GGA-PBE run on orthorhombic F7RhZn (Imma), species: F2 finished: F2 release energy = 1.91 eV per molecule, relative mass loss Δm/m0 for the first F2 release step = 6.3 %
a fit to the RPA's screening (on r²SCAN's bands) run on monoclinic BaP3 (P21/c) finished: range-separation parameter of the model dielectric function = 1.23 Å⁻¹
r²SCAN+D4 run on monoclinic IIr3Se5 (Cm) finished: net magnetization = 0.00 Bohr magnetons per atom
r²SCAN run on cubic CW finished: bulk modulus B0 = 385 GPa [experiment: CW (CW-type (Bh), P-6m2): bulk modulus 384 GPa (given as compressive modulus)]
GGA-PBE run on hexagonal PdScSn (P-62c) finished: volume = 19.8 Å³ per atom
r²SCAN+U+rVV10 run on monoclinic F8MnSb (P21) (remark: the magnetic order is undecided) finished: site magnetic moment (max.) = 3.29 Bohr magnetons, net magnetization = 0.38 T, ferromagnetic stabilization energy relative to the lowest competing magnetic order = 0.0 meV per magnetic atom
r²SCAN+rVV10 run on tetragonal CsF6Pd2Rb (P4/mmm) finished: volume = 16.0 Å³ per atom
r²SCAN+U+rVV10 run on alpha-GaLiO2 (R-3m), spin polarisation off finished: calculated Eg = 4.91 eV [experiment: GaLiO2 (orthorhombic, Pna21): band gap 5.6 eV]
GGA-PBE run on VCr2ReB4 (Imm2) finished: bulk modulus B0 = 311 GPa
r²SCAN run on hexagonal Al5Lu3Pd (P-62m) finished: energy relative to competing phases = -22 meV/atom, N(EF) = 0.27 per eV per atom
r²SCAN run on rhombohedral MnO3Zr (R3c) finished: volume = 12.1 Å³ per atom
r²SCAN+U run on MnFe2O4 (I-42d) finished: net magnetization = 0.00 Bohr magnetons per atom [experiment: MnFe2O4 (spinel, Fd-3m): saturation moment per atom 0.629 μB]
a learned potential, harmonic, on a structure that the potential relaxed and DFT didn't run on RbAuF4 (C2/m) finished: minimum optical mode frequency at Γ from a machine-learning force field (MLFF, imaginary modes negative) = 91 cm-1, highest Γ-point phonon frequency without LO-TO splitting (machine-learning potential) = 606 cm-1, MLIP-predicted frequency of the softest cell-doubling mode (negative for an unstable mode) = 19 cm-1, largest imaginary phonon frequency from a machine-learning potential (given as negative, 0 if none) = 0 cm-1, highest phonon frequency from a machine-learned interatomic potential = 649 cm-1, MLIP-predicted mean phonon wavenumber = 244 cm-1
r²SCAN run on monoclinic Cl3GeK (P21/m) finished: net magnetization = 0.00 Bohr magnetons per atom
r²SCAN run on monoclinic I3Pr3Ru (P21/m) finished: volumetric mass density = 5.88 g/cm³, energy relative to competing phases = -39 meV/atom
GGA-PBE run on orthorhombic KMn3O6 (Cmcm) finished: formation energy per atom = -1.78 eV atom⁻¹
r²SCAN run on rhombohedral B2CuO6Ta (R-3) finished: volumetric mass density = 6.04 g/cm³, cohesive energy = 6.47 eV atom⁻¹
r²SCAN run on trigonal AuIrLi2Zn2 (P-3m1) finished: volumetric mass density = 10.56 g/cm³, energy relative to competing phases = 34 meV/atom, cohesive energy = 3.16 eV atom⁻¹, N(EF) = 0.27 per eV per atom
r²SCAN run on cubic Na2O4Se (Fd-3m) finished: net magnetization = 0.00 Bohr magnetons per atom
GGA-PBEsol run on triclinic K2S9Si4 (P1), compare: mixture finished: PBEsol equilibrium volume = 22.82 Å³ per atom, formation energy calculated with the PBEsol functional = -0.827 eV atom⁻¹
DD-r²SCANH with spin-orbit coupling run on monoclinic S2Sr3Te (C2/m) finished: lowest direct band-to-band transition energy minus band gap in DD-r2SCANH = 0.47 eV
r²SCAN+U run on MnO2 (P2/m) finished: ferromagnetic stabilization energy relative to the lowest competing magnetic order = -13 meV per magnetic atom
a learned potential, on a structure that the potential relaxed and DFT didn't run on LiCuZnSi (F-43m) finished: volume of the MLFF-optimized structure without DFT optimization = 12.90 Å³ per atom, formation energy from a machine-learning potential on its own relaxed structure without DFT relaxation = -0.084 eV atom⁻¹, MLIP energy above competing phases (MLIP-relaxed structure, no DFT relaxation) = 104 meV/atom
r²SCANh run on orthorhombic B5C2N5 (Amm2) finished: volume = 9.4 Å³ per atom
r²SCAN+U run on monoclinic Cs2FeO4 (C2/m) finished: site magnetic moment (max.) = 1.42 Bohr magnetons, net magnetization = 0.00 T, ferromagnetic stabilization energy relative to the lowest competing magnetic order = -1 meV per magnetic atom
GGA-PBE run on tetragonal AlGe2Sc2 (P4/mbm) finished: net magnetization = 0.00 Bohr magnetons per atom
r²SCAN run on cubic In2RhRu (Fm-3m), spin polarisation off finished: rigidity modulus = 86 GPa, Young's modulus = 223 GPa
HSE run on CsRb3O2 (R-3m) finished: calculated Eg = 1.18 eV
GGA-PBE run on La3ScAs5 (P63/mcm) finished: net magnetization = 0.00 Bohr magnetons per atom
r²SCAN+rVV10 run on rhombohedral KSe2Zr (R-3m) finished: volume = 25.1 Å³ per atom
GGA-PBE run on trigonal O4SZn (P3121) finished: net magnetization = 0.00 Bohr magnetons per atom
HSE run on NaNO3 (Cmcm) finished: calculated Eg = 5.07 eV